Calculated properties

With r2SCAN+rVV10, we obtain for ZnSi4P4Br2 (Pm, No. 6) a formation energy per atom of -0.34 eV atom⁻¹. Calculations on the hafnium vanadium oxide Hf2VO6 (Fdd2, No. 43) with PBE yield a formation energy per atom of -3.01 eV atom⁻¹.